ωB97X-D3(BJ) run on gas-phase reaction Si(CH3)2(N(CH3)2)2 + SiF(OH)(OSiH3)2 → Si(CH3)2(N(CH3)2)(OSiF(OSiH3)2) + HN(CH3)2, second reactant: a molecular model of a silanol beside a fluoride; surface modeled: silica finished: activation entropy ΔS‡ at 298 K and 1 bar for the singlet pathway from isolated reactants = -246.1 J/(mol K), ΔZPE‡ (singlet, relative to separated reactants) = 17.8 kJ mol⁻¹